* clean Pt(111), surface Pt atom (bonded to 9 Pt, and to Si of the adsorbate; 0.2 Å above the adsorbate-free surface's top heavy atom) beside reacted SiMe3Cl (split into C3H9Si (on Pt) and Cl (on Pt)), adsorbate coverage of 0.94 per nm²: PBEsol ΔSCF on r2SCAN+rVV10 geometries (remark: its lab check passed, but had no case like this; other products may be lower) core-level Pt 4f7/2 binding energy (from the Fermi level, calibrated to one measured line) 71.31 eV, core-level Pt 4f7/2 binding-energy shift (relative to the substrate's own line) 0.24 eV